First-principles data

Task: estimate the DFT-PBEsol result for TaNb2WO8 in P-1 (remark: doubtful: the cell and its end members may not have kept one structure).
Answer: mixing enthalpy with respect to C2/m Nb3WO8 and C2/m Ta3WO8 -0.759 meV per atom